Simulation summary

Within DD-PBE0 on HSE06 geometries, substitutional boron next to substitutional magnesium (B_C–Mg_C) in diamond (carbon) (charge +1, spin 1, about C3v symmetry, nucleus: C with 4 C at 1.50 to 1.56 Å, 1.5 Å from the atom with the most spin, mean of 6 alike) is found to have an isotropic ¹³C hyperfine coupling a of -5.30 MHz, an axial ¹³C hyperfine coupling b (A∥ = a + 2b) of 1.49 MHz and a net spin on the atom (in its Voronoi cell) of 0.013 electrons.

Within DD-PBE0 on HSE06 geometries, an osmium-for-silicon substitution (Os_Si) in 4H-carborundum (4H polytype, charge -1, spin 1/2, on the hexagonal site of Si, about Cs symmetry, nucleus: C with 3 Si at 1.85 to 1.88 Å and 1 Os at 2.00 Å, 2.0 Å from the atom with the most spin, mean of 2 alike) is found to have an isotropic ¹³C hyperfine coupling a of -8.09 MHz, an axial ¹³C hyperfine coupling b (A∥ = a + 2b) of 2.93 MHz and a net spin on the atom (in its Voronoi cell) of 0.038 electrons.